DFT results

gas-phase reaction SiH3OCH(CH2N(CH3)2)(CH3) → SiHOCH(CH2N(CH3)2)(CH3) + H2 by ωB97M(2)//PBE0-D3(BJ) (remark: the same calculation in ωB97M-V missed its lab check on main-group barriers) -> activation enthalpy at 298 K (one step) 263.1 kJ/mol
gas-phase reaction SnBr4 + NH3 → SnBr3(NH2) + HBr by CCSD(T)//PBE0-D3(BJ) (remark: not checked against measurements; the saddle lies below the separated products; the barrier from the reactants' complex may be much higher) -> activation enthalpy at 298 K (one step, from separated reactants) 71.1 kJ/mol
gas-phase reaction SnH3(OEt) → SnH2 + EtOH by r²SCAN-D4//PBE0-D3(BJ) (remark: not checked against measurements) -> activation enthalpy at 298 K (one step) 173.9 kJ/mol
gas-phase reaction Ge(dmamp)2 + HF → GeF(dmamp) + Hdmamp, dmamp: 1-dimethylamino-2-methyl-2-propoxo by ωB97M(2)//PBE0-D3(BJ) (remark: not checked against measurements; the reactants first form a complex; the barrier from the reactants' complex may be much higher) -> activation enthalpy at 298 K (one step, from separated reactants) 5.2 kJ/mol
the gas-phase reaction GeMe3(OiPr) → GeMe3(OH) + propene by ωB97M-V//PBE0-D3(BJ) (remark: not checked against measurements) -> activation enthalpy at 298 K (one step) 259.3 kJ/mol, Gibbs energy of activation at 298 K and 1 bar (one step) 257 kJ/mol, Gibbs energy of activation at 500 K and 1 bar (one step) 255 kJ/mol, Gibbs energy of activation at 700 K and 1 bar (one step) 254 kJ/mol
the gas-phase reaction MoH2Cp2 + Si(NH2)4 → MoH2(NHSi(NH2)3)Cp + CpH, second reactant: a molecular model of an amino group; surface modeled: silicon nitride by ωB97M-V//ωB97X-D3(BJ) (remark: not checked against measurements; another of the model's groups binds in the highest saddle, which may lie too low) -> activation enthalpy at 298 K (from separated reactants, singlet path) 171.1 kJ/mol
gas-phase reaction Ta(NtBu)(NEt2)3 → Ta(NtBu)(NHEt)(NEt2)2 + C2H4 by ωB97M(2)//PBE0-D3(BJ) (remark: not checked against measurements) -> activation enthalpy at 298 K (one step) 278.1 kJ/mol
gas-phase reaction SiCl3N(C(CH3)(NCH3))(CH3) → CH3NC(CH3)NCH2 + SiHCl3 by PBE0-D3(BJ) (remark: the same calculation in ωB97M-V missed its lab check on main-group barriers) -> activation enthalpy at 298 K (one step) 246.4 kJ/mol, activation entropy at 298 K and 1 bar (one step) -17 J/(mol K)
the gas-phase reaction CoCp(cod) + H2 → CoH(cod) + CpH, cod: 1,5-cyclooctadiene by ωB97M-V//PBE0-D3(BJ) (remark: not checked against measurements; spin-contaminated; the products need a change of spin; oxidative addition wasn't searched) -> activation enthalpy at 298 K (one step, from separated reactants) 232.9 kJ/mol, Gibbs energy of activation at 298 K and 1 bar (one step, from separated reactants) 264 kJ/mol, Gibbs energy of activation at 500 K and 1 bar (one step, from separated reactants) 287 kJ/mol, Gibbs energy of activation at 700 K and 1 bar (one step, from separated reactants) 310 kJ/mol
the gas-phase abstraction Pt(acac)2 + OH → Pt(CH3C(O)CHC(CH2)O)(acac) + H2O, acac: acetylacetonate by ωB97M-V//ωB97X-D3(BJ) (remark: this method missed its lab check on activation energies) -> activation enthalpy at 298 K (from separated reactants, doublet path) -3.9 kJ/mol
gas-phase reaction Sn(tBu)(NMe2)3 → SnH(tBu)(NMe2)2 + MeN=CH2 by ωB97M-V//PBE0-D3(BJ) (remark: not checked against measurements) -> activation enthalpy at 298 K (one step) 231.7 kJ/mol, Gibbs energy of activation at 298 K and 1 bar (one step) 235 kJ/mol, Gibbs energy of activation at 500 K and 1 bar (one step) 235 kJ/mol, Gibbs energy of activation at 700 K and 1 bar (one step) 235 kJ/mol
gas-phase reaction AlH(CH3)F → Al(CH2)F + H2 by PBE0-D3(BJ) (remark: the same calculation in ωB97M-V missed its lab check on main-group barriers; the saddle lies below the separated products) -> activation enthalpy at 298 K (one step) 306.4 kJ/mol, activation entropy at 298 K and 1 bar (one step) -11 J/(mol K)
the gas-phase reaction GeMe3(nBu) → GeHMe3 + C4H8, C4H8: 1-butene by ωB97M-V//PBE0-D3(BJ) (remark: not checked against measurements) -> activation enthalpy at 298 K (one step) 376.2 kJ/mol, Gibbs energy of activation at 298 K and 1 bar (one step) 376 kJ/mol, Gibbs energy of activation at 500 K and 1 bar (one step) 375 kJ/mol, Gibbs energy of activation at 700 K and 1 bar (one step) 373 kJ/mol
oxidative addition reaction Pt(CH3)2(CO) + HCl → PtH(CH3)2Cl(CO) in the gas phase by CCSD(T)//ωB97X-D3(BJ) (remark: the same calculation in ωB97M-V missed its lab check on activation energies; its basis overbinds saddles with such heavy atoms, so the barrier is probably too low) -> activation enthalpy at 298 K (from separated reactants, singlet path) -8.4 kJ/mol
the gas-phase reaction MoCl5 + Si(OH)(NH2)3 → Mo(OSi(NH2)3)Cl4 + HCl, second reactant: a molecular model of a silanol on nitride; surface modeled: silicon nitride by r²SCAN-D4//ωB97X-D3(BJ) (remark: not checked against measurements) -> activation enthalpy at 298 K (from separated reactants, doublet path) -26.7 kJ/mol
gas-phase protolysis Si(CH3)3(N(CH3)2) + CH3OH → Si(CH3)3(OCH3) + HN(CH3)2 by PBE0-D3(BJ)//ωB97X-D3(BJ) (remark: the same calculation in ωB97M-V missed its lab check on activation energies) -> activation enthalpy at 298 K (from separated reactants, singlet path) 67.4 kJ/mol
the gas-phase reaction Ir(acac)(cod) → Ir(CH3)(cod) + CH3C(O)CHCO, acac: acetylacetonate, cod: 1,5-cyclooctadiene by CCSD(T)//PBE0-D3(BJ) (remark: the same calculation in ωB97M-V missed its lab check on main-group barriers; the saddle lies below the separated products; a bond opens before this saddle, over an unknown barrier) -> activation enthalpy at 298 K (one step) 171.8 kJ/mol
gas-phase reaction Ir(thd)(cod) + H2 → IrH(cod) + Hthd, cod: 1,5-cyclooctadiene, thd: 2,2,6,6-tetramethyl-3,5-heptanedionato by ωB97M(2)//ωB97M-V (remark: not checked against measurements; the saddle lies below the separated products; oxidative addition wasn't searched) -> activation enthalpy at 298 K (one step, from separated reactants) 122.3 kJ/mol
gas-phase reaction Al(C2H5)2(dmap) → Al(CH3N(CH3)CHCH(CH3)O)(C2H5) + C2H6, dmap: 1-dimethylamino-2-propoxide by ωB97M(2)//PBE0-D3(BJ) (remark: the same calculation in ωB97M-V missed its lab check on main-group barriers) -> activation enthalpy at 298 K (one step) 254.1 kJ/mol
gas-phase reaction MoO2Br2 + Si(NH2)(OSiH3)3 → MoO2(NHSi(OSiH3)3)Br + HBr, second reactant: a molecular model of an amino group on oxide; surface modeled: silicon oxynitride by PBE0-D3(BJ)//ωB97X-D3(BJ) (remark: not checked against measurements; another of the model's groups binds in the highest saddle, which may lie too low) -> activation enthalpy at 298 K (from separated reactants, singlet path) 31.4 kJ/mol
gas-phase oxidative addition NbCp(CO)3 + NH3 → NbH(NH2)Cp(CO)3 by PBE0-D3(BJ)//ωB97X-D3(BJ) (remark: the same calculation in ωB97M-V missed its lab check on activation energies) -> activation enthalpy at 298 K (from separated reactants, singlet path) 24.9 kJ/mol
the gas-phase reaction Al(CH3CH(CH2)CH3)Br2 → AlHBr2 + CH3C(CH2)CH3 by ωB97M-V//PBE0-D3(BJ) in PySCF (remark: this method missed its lab check on main-group barriers; the saddle lies below the separated products) -> activation enthalpy at 298 K (one step) 114.3 kJ/mol
protonolysis reaction HfI4(g) + CH3OH(g) → Hf(CH3O)I3(g) + HI(g) by PW6B95-D3(BJ)//ωB97X-D3(BJ) (remark: the same calculation in ωB97M-V missed its lab check on activation energies) -> activation enthalpy at 298 K (from separated reactants, singlet path) 4.7 kJ/mol
gas-phase reaction SeI2 + H2O → SeI(OH) + HI by CCSD(T)//PBE0-D3(BJ) (remark: not checked against measurements; the barrier from the reactants' complex may be much higher) -> activation enthalpy at 298 K (one step, from separated reactants) 133.4 kJ/mol
gas-phase reaction Sc(tBu)3 → ScH(tBu)2 + Me2C=CH2 by PBE0-D3(BJ) (remark: not checked against measurements; the saddle lies below the separated products) -> activation enthalpy at 298 K (one step) 71.6 kJ/mol, activation entropy at 298 K and 1 bar (one step) -2 J/(mol K)
gas-phase reaction SiHMe(OEt)2 → SiH2Me(OEt) + MeCHO by CCSD(T)//PBE0-D3(BJ) (remark: not checked against measurements) -> activation enthalpy at 298 K (one step) 285.0 kJ/mol
gas-phase reaction WF6 + Si(CH3)(OSiH3)3 → W(CH3)F5 + SiF(OSiH3)3, second reactant: a molecular model of a methyl; surface modeled: a low-k organosilicate by PBE0-D3(BJ)//ωB97X-D3(BJ) (remark: not checked against measurements) -> activation enthalpy at 298 K (from separated reactants, singlet path) 216.4 kJ/mol
gas-phase reaction PH2(iBu) → PH3 + Me2C=CH2 by ωB97M(2)//PBE0-D3(BJ) (remark: not checked against measurements) -> activation enthalpy at 298 K (one step) 294.5 kJ/mol
protolytic cleavage of a ligand from TaF5 by (CH3)2NNH2 yielding Ta(CH3N(CH3)NH)F4 and HF in the gas phase by PW6B95-D3(BJ)//ωB97X-D3(BJ) (remark: the same calculation in ωB97M-V missed its lab check on activation energies; the saddle lies below the separated products) -> activation enthalpy at 298 K (from separated reactants, singlet path) -2.4 kJ/mol
gas-phase reaction Co(acac)2 → Co(acac)(CH3) + CH3C(O)CHCO, acac: acetylacetonate by RPBE//PBE0-D3(BJ) (remark: the same calculation in ωB97M-V missed its lab check on main-group barriers; the saddle lies below the separated products; a bond opens before this saddle, over an unknown barrier) -> activation enthalpy at 298 K (one step) 206.6 kJ/mol
the gas-phase reaction Sc(OEt)3 + H2O → Sc(OH)(OEt)2 + EtOH by ωB97M(2)//PBE0-D3(BJ) (remark: not checked against measurements; the saddle lies below the separated products; the reactants first form a complex; the barrier from the reactants' complex may be much higher) -> activation enthalpy at 298 K (one step, from separated reactants) -70.7 kJ/mol
gas-phase reaction WO2I2 + H2 → WO2HI + HI by r²SCAN-D4//PBE0-D3(BJ) (remark: not checked against measurements) -> activation enthalpy at 298 K (one step, from separated reactants) 140.2 kJ/mol